Computed values

Crystal, Case, Theory, Remark, Isotropic ²⁹Si hyperfine coupling a [MHz], Axial ²⁹Si hyperfine coupling b (A∥ = a + 2b) [MHz]
Si (elemental silicon), "zinc substitutional (ZnSi), charge -1, spin 1/2, about Cs symmetry, nucleus: Si with 4 Si at 2.35 to 2.36 Å, 5.98 Å from the atom with the most spin", r²SCAN on HSE06 geometries, the isotropic part lacks core polarization, -11.3, -3.51